Computed values

Compound & Symmetry & Method & Remark & Mixing energy relative to BaSrHf$_{2}$O$_{6}$ and PbSrHf$_{2}$O$_{6}$ in the P4/mmm structure [meV per atom] \\
\hline
BaHf$_{4}$O$_{12}$PbSr$_{2}$ & I4/mmm & DFT-LDA & doubtful: it includes the strain energy of another functional's geometry & -0.361 \\